Simulation summary

Formula & Symmetry & Case & Functional & Result \\
\hline
monoclinic Zr6CN5 & P2/m & neutral native N interstitial (N_i), periodic cell with 24 atoms & r²SCAN & DOS near E_F (about ±0.4 eV) 0.251 states/eV per atom \\
tetragonal Zn2MgSrRb4F12 & I4/mmm & - & PBEsol & theoretical density 4.430 g/cm^3; mean nearest-neighbour distance 2.199 Å; length of lattice vector a 6.019 Å; lattice parameter c 16.82 Å; mean interatomic distance between magnesium and its 6 nearest neighbouring atoms 2.004 Å; mean interatomic distance between strontium and its 6 nearest neighbouring atoms 2.323 Å \\
K & - & (110) film, about 11 Å thick & PBEsol+D3 & work function φ 2.46 eV \\
rhombohedral CrCuSe2 & R3m & neutral Se vacancy (V_Se) (6-fold site), 28-atom supercell, elemental reference states & LDA & energy of formation 2.05 eV \\